Calculated properties

| Compound | System | Theory | Remark | Result |
|---|---|---|---|---|
| aqueous Si–C hydrolysis by H2O in SiC or SiCO modeled as a Si(CH2SiH3)2(OH)-CH2SiH3 cluster | 3 additional explicit water molecules, pure water, direct pathway without an adduct | ωB97M-V/C-PCM//B3LYP-D4 | this method missed its lab check | Gibbs energy change ΔG for forming the prereaction complex from the separated reactants at 25 °C 15.7 kJ/mol; Gibbs energy of the transition state relative to the separated reactants (Si-O forms, Si-C breaks and H transfer, 25 °C) 187.0 kJ/mol; G_rel of the product complex (25 °C, reference: infinitely separated reactants) -74.2 kJ/mol |
| layered hexagonal (held flat) AlN with Zn on 16.7% of the cation sites and Ti on 16.7% of the cation sites | stress-free, one quasi-random Al32Zn8Ti8N48 cell | r2SCAN+rVV10 | - | effective coordination number of aluminum 4.5; mean interatomic distance from Al to its bonded neighbors 1.949 angstrom; effective coordination number of zinc 4.6; mean interatomic distance from Zn to its bonded neighbors 2.067 angstrom; effective coordination number of titanium 4.6; mean interatomic distance from Ti to its bonded neighbors 1.978 angstrom |
| bare Ru(0001) versus methylated amorphous SiO2 (a model of SiOCH), with 2.8 Si-CH3 and 1.4 OH per nm² | initial uptake of tricarbonyl(trimethylenemethane)ruthenium after the inhibitor benzenethiol (100 Pa; a layer with a one-molecule gap in each cell wherever it stays), precursor gas at 10 Pa | transition-state theory on r2SCAN+rVV10 (no better than guessing on published processes) | this method missed its lab check on sticking probabilities; first steps on ideal surfaces, not a film's selectivity; one patch of a glass that a learned potential made; the limits are for a further step that takes 1 s or no time; the slab may have a lower form; this approach missed its lab check on selectivity; uptake on Ru(0001) may be too high; uptake on SiOCH may be too low | minimum log10 ratio of the uptake rate on Ru(0001) to that on SiOCH at 250 °C 9.7; minimum log10 ratio of the uptake rate on Ru(0001) to that on SiOCH at 350 °C 8.9; orders of magnitude by which uptake on Ru(0001) is faster than on SiOCH at 250 °C, upper limit 11.1; orders of magnitude by which uptake on Ru(0001) is faster than on SiOCH at 350 °C, upper limit 12.2 |
| wurtzite Al0.75Sc0.25N with Ti on 8.33% of the cation sites and C on 8.33% of the anion sites | fully relaxed, single Al32Sc12Ti4C4N44 SQS, single domain | r2SCAN+rVV10 | this method missed its lab check | piezoelectric tensor component d33 20.5 pm/V; piezoelectric tensor component d31 -7.2 pm/V; piezoelectric tensor component d15 -1.9 pm/V; effective piezoelectric coefficient d33,f of a clamped film along c 11.81 pm/V |
| Ru(CO)5_ads → Ru(CO)4_ads + CO_ads step on the Ru/Si-terminated surface of CsCl-type RuSi(110) | - | rev-vdW-DF2 | this method puts whole depositions too far uphill | reaction energy for separately adsorbed reactants and products -1.64 eV |
| methylated a-SiO2 slab modeling SiOCH, bearing 2.8 Si-CH3 groups and 1.4 OH groups per nm² | reaction O-H* + Hf(NMe2)4 → O-Hf(NMe2)3* + HNMe2 (Hf(NMe2)4 = tetrakis(dimethylamido)hafnium) at a full inhibitor layer of butylphosphonic acid (bound by BuPO3H2 + OH* → PC4H10O3* + H2O; 0.7 per nm²), supercell area 1.45 nm², p_gas = 10 Pa | transition-state theory on rev-vdW-DF2//r2SCAN+rVV10 | not checked against measurements; from a constrained structure, not a true saddle; one patch of a glass that a learned potential made; the slab may have a lower form; the top may be a constrained point on the way into the layer; with estimated vibrations | decadic logarithm of the rate coefficient in s⁻¹ for reaction out of the adsorbed state at 250 °C 5.6 |
| dissociative electron attachment to gas-phase Ta(O)H yielding O⁻ and TaH | - | B2GP-PLYP-D3(BJ)//ωB97X-D3(BJ) | not checked against measurements; includes a large, rough spin-orbit shift; a ground state's spin is unsure | thermochemical threshold at 0 K 6.80 eV |
| amorphous InGaZnO_x (In/Ga/Zn molar ratio 1/2/1) | In atom (bonded to 6 O; 3.32 Å from the defect) at an O vacancy (charge +2; the missing O was bonded to 2 In and 1 Ga; nearest metals In at 2.4 Å, Ga at 2.6 Å, Ga at 2.8 Å, In at 3.0 Å and Ga at 3.2 Å) | HSE06 on r2SCAN geometries | such values missed their lab check, which had only other elements; a learned potential made the glass | ¹¹⁵In NMR quadrupolar coupling parameter C_Q -244 MHz |